protolytic elimination of C2H6 from Ga(C2H5)3 + CH3OH to form Ga(C2H5)2(CH3O) in the gas phase
functional: ωB97X-D3(BJ)
Ga-O bond length in the first product (bond formed by the reaction): 1.80 Å
BO_Mayer(Ga–O) of the new bond in product 1: 1.03
Ga Hirshfeld charge (first product): 0.55 e
length of the newly formed H–C bond in the second product: 1.10 Å
MBO of the newly formed H–C bond in product 2: 0.98

first intermediate in the aqueous cleavage of the Ga-O bond of Ga(OH)2(H2O)-OIn(OH)2(H2O) (a cluster model of an oxide of In, Ga, Zn or Sn, such as IGZO or ITO) by HF with H3O⁺, 3 further explicit waters, etchant at 1 mol/L, its parts already together, a path on which the metal first binds the new group; at this point: with the bond whole and a new group other than water on the metal
functional: B3LYP-D4/C-PCM
length of the Ga–O bond to the leaving group: 1.885 Å
d(Ga–F) of the new bond: 1.820 Å
entering group–reaction centre–leaving group bond angle: 109 degrees